{"compound": "Al2Co4NbTi", "space_group": "Pmm2, No. 25", "method": "GAM", "heat of formation [eV per atom]": -0.11}
{"compound": "As2Bi4S3", "space_group": "P-3m1, No. 164", "method": "HSE06+D3", "remark": "without LO-TO splitting", "highest optical phonon frequency at Γ [1/cm]": 253}
{"compound": "As4Pd4Zr3", "space_group": "I-42m, No. 121", "system": "on the lattice of Zr3Pd4Sb4", "method": "PET-OMAD-S (machine-learned potential)", "lowest optical phonon frequency at Γ (imaginary shown as negative) [1/cm]": 68.84}
{"compound": "Au2GaY3", "space_group": "P4/mmm, No. 123", "method": "PET-MAD-S 1.6 (machine-learned potential)", "Hill shear modulus [GPa]": 29.20, "Hill Young's modulus EH [GPa]": 77.33, "single-crystal elastic constant C11 [GPa]": 103.2, "single-crystal elastic constant C12 [GPa]": 55.90, "single-crystal elastic constant C13 [GPa]": 56.29, "single-crystal elastic constant C33 [GPa]": 117.3}
{"compound": "AgCSc2", "space_group": "R-3m, No. 166", "method": "MACE-MPA-0 (machine-learned potential)", "heat of formation [eV per atom]": -0.43}
{"compound": "Al5Ru", "space_group": "P4/mmm, No. 123", "method": "PBEsol", "remark": "without LO-TO splitting", "highest optical phonon frequency at Γ [1/cm]": 384}
{"compound": "CaClI", "space_group": "C2/m, No. 12", "system": "+3% uniaxial strain along [001]", "method": "r2SCAN+D3(BJ)", "volume [A^3/atom]": 35.0}
{"compound": "CCuTaTi", "space_group": "R3m, No. 160", "method": "HSE06", "calculated energy band gap [eV]": 0.00}
{"compound": "MgO6Sn2W", "space_group": "R3, No. 146", "method": "HSE06", "remark": "doubtful", "heat of formation [eV per atom]": -1.82}
{"compound": "Ga3LaNi", "space_group": "I-4m2, No. 119", "method": "rMS-RPBEl", "volume [A^3/atom]": 18.6}
{"compound": "F6HgNa3", "space_group": "R3, No. 146", "method": "PBEsol", "volume [A^3/atom]": 14.5}
{"compound": "TiAu2Al", "space_group": "Fm-3m", "method": "PBEsol", "volume [A^3/atom]": 16.2}